DFT results

With r²SCAN, we obtain for Ca1 Hf1 O6 Sc2 [No. 148] (remark: doubtful) a hole effective mass (harmonic mean over directions) of 1.193 m₀. With MS0, we obtain for Sn2S2SeTe [P3m1] (+1% uniaxial strain along [1-100], other dimensions held) a density of states within about 0.2 eV of the Fermi energy of 0.186 states/eV per atom. Calculations on ordered Sr₀.₅Ca₀.₅Cd [No. 38] with DFT-LDA (remark: doubtful: it relaxed to a cell whose proportions differ from the given one's by over 8%) yield a density of states within about 0.2 eV of the Fermi energy of 0.852 states/eV per atom and a mean Fermi speed of 3.457 10⁵ m/s. With HSE, we obtain for ordered Sr₀.₅Ca₀.₅O₂ [No. 5] (biaxially strained by +3% in the (001) plane) a calculated minimum direct energy gap of 5.554 eV, a total energy per atom referenced to zero strain of 10.36 meV/atom and an average in-plane normal stress (+ tensile, − compressive) of 3.990 GPa. With evGW@r2SCAN, we obtain for As1 Cs4 P3 Si2 [No. 8] a calculated band gap Eg of 2.73 eV. Calculations on HP-Bi₂O₃ [No. 159] with r²SCAN (remark: without LO-TO splitting) yield an ω_max(Γ) of 566 cm^-1. Calculations on C3 Si4 Sn3 [No. 160] (biaxially strained by +2% in the (0001) plane) with PET-OMat-S (machine-learned potential) (remark: without LO-TO splitting) yield an ω_max(Γ) of 821 cm^-1. Calculations on Ga2 O5 Zn2 [No. 160] (biaxially strained by +1.5% in the (101̄0) plane) with HSE yield a calculated band gap Eg of 2.86 eV. Calculations on Li1 Mg1 Rb1 Se2 [No. 119] with vdW-DF-cx yield an atomic volume of 26.4 Å3/atom. With N12, we obtain for MgHf2Au3 [P4/mmm] (remark: without LO-TO splitting) an ω_max(Γ) of 233 cm^-1. With optB88-vdW, we obtain for Si4 Sr1 Y1 [No. 119] a K0 of 67 GPa. With PET-MAD-S 1.6 (machine-learned potential), we obtain for Cd1 Mg2 Se1 Te3 Zn1 [No. 38] a K0 of 40 GPa.